First-principles data

LiAgS in Cmcm was studied in vdW-DF-cx, where its magnetic moment equals 0.00 μB per atom.